{"compound": "BBrClI", "space_group": "P21/m", "method": "rev-vdW-DF2", "hole mass (harmonic mean over directions) [m_e]": 2.337}
{"compound": "Cl4H2Si2", "space_group": "P21/c", "system": "P = 1 GPa", "method": "r2SCAN+D3(BJ)", "volume [Å³/atom]": 20.9}
{"compound": "Ni3Fe", "space_group": "Pmmn", "system": "-2% biaxial strain in the (001) plane", "method": "EAM (force field)", "energy relative to the unstrained cell [meV/atom]": 6.812, "mean in-plane stress, positive in tension [GPa]": -4.947}
{"compound": "Al2Ni4ScTi", "space_group": "P-6m2", "method": "HSE06", "bulk modulus [GPa]": 144}